Calculated properties

* orthorhombic FeHfSi₃ in Pba2: r²SCAN calculated density 7.37 g/cm3, energy relative to competing phases 95 meV/atom, energy of cohesion 5.42 eV/atom, N(EF) 0.26 per eV per atom
* monoclinic CY₅ in C2/m: r²SCAN calculated density 4.42 g/cm3, energy relative to competing phases 29 meV/atom, energy of cohesion 4.88 eV/atom, N(EF) 0.65 per eV per atom
* tetragonal cupric oxide in I4₁/acd: r2SCAN+U+rVV10 calculated density 6.88 g/cm3; vs expt.: CuO (monoclinic, C2/c): density = 6.4 g/cm³ (298 K)
* tetragonal NY₃ in I4/mmm: r²SCAN calculated density 4.94 g/cm3, energy relative to competing phases 50 meV/atom, energy of cohesion 5.22 eV/atom, N(EF) 0.57 per eV per atom
* rhombohedral BaI₆MgNa₂ in R3: r²SCAN calculated density 3.97 g/cm3, energy relative to competing phases 59 meV/atom, energy of cohesion 2.87 eV/atom
* triclinic IrLa₂O₆Pd in P-1: r²SCAN calculated density 8.25 g/cm3, energy relative to competing phases 71 meV/atom, energy of cohesion 5.85 eV/atom
* monoclinic GaNO₆Zn₂ in Cm: r2SCAN+rVV10 calculated density 4.37 g/cm3, energy relative to competing phases 84 meV/atom, energy of cohesion 4.09 eV/atom
* Zr2Te3F2 in P-1: r2SCAN+rVV10 calculated density 5.74 g/cm3, energy relative to competing phases 34 meV/atom, energy of cohesion 5.14 eV/atom, N(EF) 0.09 per eV per atom
* orthorhombic Br₂I₂Ir in Immm: r2SCAN+rVV10 calculated density 6.15 g/cm3, energy relative to competing phases 98 meV/atom, energy of cohesion 2.86 eV/atom, N(EF) 0.27 per eV per atom
* monoclinic Ag₄MnO₃S in Pm: r2SCAN+rVV10 calculated density 7.30 g/cm3, energy relative to competing phases 217 meV/atom, energy of cohesion 3.83 eV/atom
* monoclinic O₆RhWY in P2₁: r²SCAN calculated density 6.25 g/cm3, energy relative to competing phases 127 meV/atom, energy of cohesion 6.15 eV/atom
* orthorhombic CFeO₄Tl in Pbcm: r2SCAN+U calculated density 5.80 g/cm3, energy relative to competing phases 68 meV/atom